r2SCAN ΔSCF on r2SCAN+rVV10 geometries predicts that a surface Cu atom (bonded to 9 Cu, and to N of the adsorbate; 0.3 Å above the adsorbate-free surface's top heavy atom; Cu-Cu 2.52 to 2.71 Å, Cu-adsorbate N 2.34 Å) beside intact adsorbed W(NtBu)2(NMe2)2 on clean Cu(111) (surface concentration Γ = 0.67 nm⁻²) (remark: its lab check passed, but had no case like this) has a Cu 2p3/2 BE (vs. EF, one-point calibration to experiment) of 932.54 eV, a ΔBE(Cu 2p3/2) vs. the substrate peak of -0.26 eV, an initial-state contribution to the substrate-referenced copper 2p3/2 binding-energy shift of -0.33 eV and a final-state contribution to the Cu 2p3/2 core-level shift relative to the substrate peak of 0.07 eV.